Relaxed structures from a DFT study of the aqueous equilibrium [Au(C2H7NO)(H2O)3]³⁺ ⇌ [Au(C2H6NO)(H2O)2]²⁺ + H2O + H⁺; ligand, in any protonation state: ethanolamine

They can include metastable forms and fragments. Learned potentials proposed many of the starting structures.

A dissolved species (1 Au, 2 C, 12 H, 1 N and 4 O atoms, charge +2, singlet), relaxed in B3LYP-D4 in a continuum of water:
20
pbc="F F F"
Au 0.784 1.047 0.58
N -0.923 -0.011 0.866
C -1.755 -0.405 -0.316
C -1.283 -1.644 -1.045
O -0.118 -1.369 -1.839
H -1.482 0.6 1.476
H -0.677 -0.841 1.426
H -1.837 0.461 -0.986
H -2.755 -0.62 0.092
H -1.07 -2.457 -0.329
H -2.1 -1.967 -1.706
O 2.477 2.203 0.298
O -0.108 2.576 1.408
O 1.761 -0.473 -0.41
H -0.007 2.468 2.372
H 3.305 1.698 0.427
H 1.095 -0.939 -1.043
H 0.083 -2.139 -2.396
H 2.1 -1.147 0.208
H 2.509 2.96 0.916

A dissolved species (1 Au, 2 C, 10 H, 1 N and 3 O atoms, charge +2, singlet), relaxed in B3LYP-D4 in a continuum of water:
17
pbc="F F F"
Au 0.076 -0.415 -0.775
N 0.82 0.223 0.994
C -0.34 0.487 1.915
C -1.415 1.102 1.05
O -1.627 0.243 -0.081
H 1.482 -0.461 1.386
H 1.349 1.087 0.801
H 0 1.141 2.73
H -0.659 -0.482 2.319
H -1.119 2.112 0.717
H -2.379 1.168 1.58
O -0.84 -1.055 -2.516
O 1.856 -1.182 -1.543
H 2.192 -1.932 -1.015
H -0.285 -0.918 -3.31
H -1.686 -0.596 -2.685
H 2.575 -0.521 -1.566

A dissolved species (1 Au, 2 C, 10 H, 1 N and 3 O atoms, charge +2, singlet), relaxed in B3LYP-D4 in a continuum of water:
17
pbc="F F F"
Au -0.61 -0.237 -0.825
N 1.261 -0.603 -0.159
C 1.674 0.504 0.759
C 0.518 0.826 1.674
O -0.625 1.077 0.782
H 1.243 -1.513 0.326
H 1.904 -0.693 -0.958
H 1.941 1.366 0.136
H 2.552 0.176 1.333
H 0.264 -0.014 2.335
H 0.698 1.74 2.254
O -0.431 -1.388 -2.386
O -2.517 0.217 -1.474
H -3.2 0.082 -0.788
H -0.44 -2.306 -2.056
H -1.467 1.12 1.277
H -2.765 -0.353 -2.23

A dissolved species (1 Au, 2 C, 12 H, 1 N and 4 O atoms, charge +2, singlet), relaxed in B3LYP-D4 in a continuum of water:
20
pbc="F F F"
Au -0.204 -0.011 1.378
N 0.86 -1.081 0.026
C 0.334 -1.217 -1.366
C -0.11 0.094 -1.986
O 0.913 1.085 -1.8
H 1.798 -0.656 0.011
H 0.97 -2.016 0.44
H 1.155 -1.669 -1.944
H -0.514 -1.913 -1.342
H -1.051 0.443 -1.526
H -0.289 -0.076 -3.057
O 0.548 1.773 0.653
O -0.913 -1.674 2.112
O -1.23 1.041 2.837
H 0.791 1.806 -2.44
H 1.366 2.035 1.117
H 0.782 1.662 -0.335
H -1.608 -1.973 1.498
H -1.941 0.496 3.231
H -1.656 1.851 2.493

A dissolved species (1 Au, 2 C, 10 H, 1 N and 3 O atoms, charge +2, singlet), relaxed in B3LYP-D4 in a continuum of water:
17
pbc="F F F"
Au -0.604 -0.234 -0.834
N 1.261 -0.604 -0.153
C 1.665 0.501 0.772
C 0.502 0.818 1.679
O -0.635 1.072 0.778
H 1.238 -1.515 0.329
H 1.911 -0.692 -0.946
H 1.937 1.366 0.154
H 2.539 0.172 1.352
H 0.242 -0.024 2.334
H 0.676 1.73 2.263
O -0.417 -1.377 -2.4
O -2.507 0.222 -1.494
H -3.188 0.122 -0.8
H -0.369 -2.295 -2.074
H -1.481 1.11 1.266
H -2.768 -0.371 -2.227

A dissolved species with 12 outer waters (1 Au, 2 C, 34 H, 1 N and 15 O atoms, charge +2, singlet), relaxed in B3LYP-D4 in a continuum of water:
53
pbc="F F F"
Au 0.14 0.998 -0.581
N 0.522 0.964 1.407
C -0.615 1.628 2.121
C -1.104 2.748 1.231
O -1.338 2.207 -0.08
H 0.622 -0.021 1.735
H 1.41 1.49 1.54
H -0.261 1.981 3.1
H -1.399 0.874 2.266
H -0.36 3.56 1.181
H -2.059 3.164 1.588
O -0.345 1.186 -2.563
O 1.667 -0.262 -1.094
H 1.53 -1.194 -0.712
H 0.168 0.506 -3.132
H -1.322 0.938 -2.693
H 2.566 0.083 -0.736
O -1.195 -3.288 -1.116
H -1.364 -4.243 -1.109
H -0.261 -3.179 -0.812
O 1.253 -2.613 -0.096
H 2.02 -3.203 -0.028
H 0.961 -2.399 0.835
O -1.489 -2.07 -3.591
H -2.041 -1.286 -3.382
H -1.397 -2.541 -2.731
O 0.178 -1.727 2.15
H -0.767 -1.791 1.875
H 0.242 -2.092 3.064
O 0.364 -2.727 4.706
H 0.646 -2.06 5.352
H 1.015 -3.441 4.796
O 1.807 4.189 -0.661
H 2.368 4.91 -0.988
H 0.965 4.615 -0.435
O 3.895 0.663 -0.223
H 3.629 1.388 0.4
H 4.378 0.018 0.317
O 2.837 2.623 1.307
H 3.298 3.122 1.998
H 2.5 3.288 0.654
O -2.321 -1.853 0.938
H -2.011 -2.426 0.191
H -2.995 -2.376 1.399
O -3.438 0.414 -0.253
H -3.077 -0.395 0.179
H -2.752 1.102 -0.095
O 0.802 -0.67 -3.944
H 1.452 -0.981 -3.292
H 0.029 -1.294 -3.859
O -2.788 0.325 -2.843
H -3.422 0.829 -3.376
H -3.143 0.318 -1.907

A dissolved species with 12 outer waters (1 Au, 2 C, 36 H, 1 N and 16 O atoms, charge +2, singlet), relaxed in B3LYP-D4 in a continuum of water:
56
pbc="F F F"
Au -0.81 -0.855 -0.584
N 0.992 -1.367 -1.386
C 1.114 -1.597 -2.849
C 0.46 -0.531 -3.704
O 0.895 0.771 -3.294
H 1.643 -0.627 -1.05
H 1.279 -2.229 -0.886
H 2.194 -1.657 -3.057
H 0.66 -2.569 -3.084
H -0.639 -0.593 -3.621
H 0.734 -0.713 -4.754
O -0.526 1.101 -1.128
O -1.04 -2.765 -0.189
O -2.584 -0.349 0.288
H 0.644 1.44 -3.99
H -0.01 1.636 -0.425
H 0.037 1.12 -1.968
H -1.899 -2.943 0.249
H -2.678 -0.831 1.177
H -2.618 0.652 0.525
O 0.836 2.423 0.61
H 0.351 2.348 1.482
H 0.92 3.368 0.414
O -0.62 1.982 2.771
H -0.562 2.497 3.61
H -0.445 1.027 2.992
O 1.483 -3.657 0.449
H 1.786 -2.945 1.056
H 0.511 -3.527 0.399
O -0.151 -0.627 3.226
H 0.612 -0.94 2.689
H -0.943 -1.116 2.924
O 3.582 1.043 -2.594
H 2.658 0.989 -2.932
H 3.874 1.944 -2.797
O -2.702 2.094 1.062
H -1.968 2.13 1.733
H -2.446 2.721 0.368
O -2.717 -1.63 2.55
H -3.396 -1.342 3.18
H -2.99 -2.525 2.232
O 2.749 0.51 -0.039
H 2.161 1.259 0.199
H 3.184 0.765 -0.887
O -3.262 -3.877 1.168
H -4.147 -3.945 0.774
H -3.039 -4.776 1.455
O 2.189 -1.382 1.89
H 2.906 -1.417 2.542
H 2.487 -0.737 1.206
O 0.22 2.537 -5.179
H -0.461 3.162 -4.882
H 0.963 3.096 -5.457
O -0.48 3.424 5.117
H -1.258 3.99 5.249
H 0.273 4.036 5.149
